DFT results

Task: estimate the PBEsol ΔSCF on r²SCAN+rVV10 geometries result for a C atom (in C5H7O2; bonded to 3 H and C; one of 2 alike) of reacted acetylacetone (enol) (split into C5H7O2 (on Hf) and H (on O)) on bare monoclinic HfO2(-111) (coverage 0.76 per nm²) (remark: not checked against measurements; other products may be lower).
Answer: C 1s XPS chemical shift vs. C bonded to 3 H and one C (1.50 Å bond to its heavy neighbor) in gaseous acetylacetone -0.66 eV

Task: estimate the PBEsol ΔSCF on r²SCAN+rVV10 geometries result for a C atom (bonded to 3 H and Al; one of 2 alike) of intact adsorbed AlMe2(OiPr) on Ir(111)-(2×2) with 0.25 ML of O in fcc sites (coverage 0.98 per nm²) (remark: not checked against measurements; at best metastable, as a reacted form is lower).
Answer: binding-energy shift of the C 1s photoelectron peak, vacuum-referenced by adding the adsorbate-free surface's work function, relative to C attached to 3 H and one Al in gas-phase Me2AlOiPr -1.51 eV

Q: What does r²SCAN ΔSCF on HSE06 geometries give for a C atom (bonded to 4 Si at 1.75 to 1.93 Å; 1.7 Å from the defect's centre; 2.3 Å into the 4H-SiC from the interface) at a Si dangling bond (backed by three C) (charge +1; 1.1 Å into the 4H-SiC from the interface) in a stack of heterostructure of SiO<sub>2</sub> on 4H-SiC with (11-20) substrate orientation (remark: atoms' shifts narrowly missed their lab check; one small model of the interface)?
A: The C 1s binding energy shift with respect to the average in the interior of defect-free 4H-SiC is 0.96 eV.

Q: What does HSE06 ΔSCF on r²SCAN+rVV10 geometries give for a C atom (in C4H8O; bonded to 3 H and C) of reacted butanal (inserted into a surface Si-O bond) on amorphous SiO<sub>2</sub> surface with OH at an areal density of 4.1 nm⁻² (coverage 0.69 per nm²) (remark: not checked against measurements; one small patch, and a learned potential made the glass; the surface is metastable, as it has a lower form; other products may be lower)?
A: The core-level C 1s binding-energy shift (relative to C bonded to 3 H and C in gaseous butanal) is -0.53 eV.

Q: What does RPBE ΔSCF on r²SCAN+rVV10 geometries give for a C atom (bonded to 2 H and 2 C; one of 2 alike) of intact adsorbed 3-hexyne on bare W(110) surface (coverage 0.88 per nm²) (remark: not checked against measurements)?
A: The core-level C 1s binding-energy shift (relative to C bonded to 2 H and 2 C in gaseous hexyne, after adding the adsorbate-free surface's work function) is -1.64 eV.

Q: What does PBEsol ΔSCF on r²SCAN+rVV10 geometries give for a C atom (in CH3; bonded to 3 H, and to Al of the surface) of reacted AlHMe2 (split into CH3Al (on O), H (on Al) and CH3 (on Al)) on bare α-Al2O3(0001) (coverage 0.73 per nm²) (remark: not checked against measurements; other products may be lower)?
A: The core-level C 1s binding-energy shift (relative to C bonded to 3 H and Al in gaseous AlHMe2) is -1.95 eV.

Task: estimate the PBEsol ΔSCF on r²SCAN+rVV10 geometries result for a C atom (in C7H9Ru; bonded to 3 H and C) of the adsorbed product of the step Ru(EtCp)2 → Ru(EtCp)* + EtCp* on (2×2)-O/Ru(0001) (0.25 ML, hcp hollow) (coverage 0.99 per nm²) (remark: not checked against measurements; the product may have lower forms).
Answer: core-level C 1s binding-energy shift (relative to C bonded to 3 H and C in gaseous Ru(EtCp)2, after adding the adsorbate-free surface's work function) -0.18 eV

Q: What does PBEsol ΔSCF on r²SCAN+rVV10 geometries give for a C atom (in CH3; bonded to 3 H, and to 3 Mo of the surface) of reacted SiMe2(NMe2)2 (split into C5H15N2Si (on Mo) and CH3 (on Mo)) on bare Mo(110) (coverage 0.89 per nm²) (remark: not checked against measurements; other products may be lower)?
A: The ΔBE(C 1s) vs. C bonded to 3 H and Si in Me2Si(NMe2)2(g) after adding Φ of the adsorbate-free surface is -0.50 eV.

Task: estimate the RPBE ΔSCF on r²SCAN+rVV10 geometries result for a C atom (in C6H18HfN3; bonded to 3 H and N; one of 6 alike) of the adsorbed product of the step Hf(NMe2)4 → Hf(NMe2)3* + NMe2* on clean TiN(100) slab (coverage 0.86 per nm²) (remark: not checked against measurements; the program warned about the relaxation's electronic state; the product may have lower forms; the hole is probably overscreened in this small cell).
Answer: binding-energy shift ΔE<sub>B</sub> of the C 1s level from that of C bound to 3 H and N in gaseous Hf[N(CH3)2]4 after addition of the adsorbate-free surface's work function φ -1.70 eV

Task: estimate the PBEsol ΔSCF on r²SCAN+rVV10 geometries result for a C atom (in C4H8O; bonded to H, O and C, and to Si of the surface) of reacted butanal (inserted into a surface Si-Si bond) on (OH + H)/Si(100)-(2×1) (one pair per dimer, all OH on one side of the row) (coverage 0.85 per nm²) (remark: not checked against measurements; other products may be lower).
Answer: core-level C 1s binding-energy shift (relative to C bonded to H, O and C in gaseous butanal) -3.57 eV

Task: estimate the PBEsol ΔSCF on r²SCAN+rVV10 geometries result for a C atom (bonded to O and Cr, and to 2 Ru and Al of the surface; one of 4 alike) of intact adsorbed Cr(CO)6 on clean RuAl(110) slab (coverage 1.00 per nm²) (remark: not checked against measurements; at best metastable, as a reacted form is lower).
Answer: C 1s CLS with the bare substrate's work function added, vs. gaseous Cr(CO)<sub>6</sub> (C site bonded to O and Cr) -3.29 eV

Q: What does PBEsol ΔSCF on r²SCAN+rVV10 geometries give for a C atom (in CH3S; bonded to 3 H and S) of reacted MeSH (split into CH3S (on Si) and H (on Si)) on bare (010) surface of NiSi (space group Pnma, b < a and b < c) (coverage 0.89 per nm²) (remark: not checked against measurements; the thin slab distorts; the surface is metastable, as it has a lower form; other products may be lower)?
A: The core-level C 1s binding-energy shift (relative to C bonded to 3 H and S in gaseous MeSH, after adding the adsorbate-free surface's work function) is -2.01 eV.